Simulation summary

crystal & symmetry & system & functional & remark & surface energy σ [J/m²] & experiment \\
\hline
SnO2 & P3121 & (0001) surface, 6.3 Å film & SevenNet-0+D3(BJ) (machine-learned potential) & - & 1.1 & - \\
TaMoW$_{2}$N$_{4}$ & P3m1 & (11-20)-oriented surface, 5.8 Å thick & r2SCAN & doubtful: it includes the strain energy of another functional's geometry & 2.6 & - \\
TlKI$_{2}$ & P4/mmm & (110)-oriented surface, 6.1 Å thick & PET-OMat-S (machine-learned potential) & - & 0.1 & - \\
baddeleyite-type TiO2 & P21/c & (100) surface, 14.1 Å film & r2SCAN & - & 1.3 & TiO2 (rutile, P42/mnm): mean surface energy 2.2 J/m² (calorimetry) \\
HfCo$_{2}$Si$_{2}$ & I4/mmm & (100)-oriented surface, 5.6 Å thick & PBE & - & 2.5 & - \\
H-LaBO$_{3}$ & - & (010)-oriented surface, 10.3 Å thick & LDA & doubtful: it includes the strain energy of another functional's geometry & 1.2 & - \\
stranskiite (Zn$_{2}$CuAs$_{2}$O$_{8}$) & - & (001)-oriented surface, 12.6 Å thick & PBE+D3(BJ) & doubtful: it includes the strain energy of another functional's geometry & 0.5 & - \\
B2 TiRu & - & (110)-oriented surface, 6.5 Å thick & revPBE & doubtful: it includes the strain energy of another functional's geometry & 2.5 & - \\
ZrNb3C4 & R-3m & (11-20) surface, 6.4 Å film & r2SCAN & - & 3.2 & - \\
SrGa2H2 & P-3m1 & (11-20) surface, 4.4 Å film & WC & doubtful: it includes the strain energy of another functional's geometry & 0.9 & - \\
body-centered cubic K & - & (001)-oriented surface, 10.4 Å thick & WC & doubtful: it includes the strain energy of another functional's geometry & 0.1 & K (bcc, Im-3m): mean surface energy 0.149 J/m² \\
SiC & P63/mmc & (10-10) surface, 4.9 Å film & LDA & doubtful: it includes the strain energy of another functional's geometry & 3.0 & SiC (hexagonal, P63mc): mean surface energy 3 J/m² \\
γ-ZrH & P42/mmc & (101) surface, 10.9 Å film & PBEsol & doubtful: it includes the strain energy of another functional's geometry & 1.7 & - \\
NbTa$_{2}$C$_{3}$ & Immm & (010)-oriented surface, 9.0 Å thick & PET-OMAD-S (machine-learned potential) & - & 1.6 & - \\
LaSiGeTaO8 & I-4m2 & (100) surface, 10.4 Å film & r2SCAN & - & 0.7 & - \\
ordered Ge$_{0.5}$Si$_{0.5}$O$_{2}$ & P2$_{1}$ & (001)-oriented surface, 7.0 Å thick & PBEsol & - & 1.6 & - \\
ordered Na$_{0.5}$Li$_{0.5}$Cl & P4/mmm & (110)-oriented surface, 5.4 Å thick & r2SCAN & doubtful: it includes the strain energy of another functional's geometry & 0.2 & - \\
CdP2 & Pna21 & (010) surface, 5.5 Å film & PET-MAD-S 1.6 (machine-learned potential) & - & 0.8 & - \\
δ-WN & P-6m2 & (11-20)-oriented surface, 11.4 Å thick & PBEsol & - & 2.1 & - \\
Mn & Fm-3m & (110)-oriented surface, 13.5 Å thick & PBE & doubtful: it includes the strain energy of another functional's geometry & 2.9 & - \\
tetragonal WSi$_{2}$ & - & (001)-oriented surface, 15.6 Å thick & AM05 & doubtful: it includes the strain energy of another functional's geometry & 3.0 & - \\
ordered CoGe$_{0.5}$Si$_{0.5}$ & P2$_{1}$ & (001)-oriented surface, 9.1 Å thick & PBEsol & doubtful: it includes the strain energy of another functional's geometry & 2.3 & - \\
hcp Sc & - & (10-10)-oriented surface, 8.6 Å thick & r²SCAN+rVV10 & doubtful: it includes the strain energy of another functional's geometry & 1.4 & - \\
Al$_{2}$Zn & Immm & (001)-oriented surface, 4.2 Å thick & LDA & doubtful: it includes the strain energy of another functional's geometry & 1.1 & - \\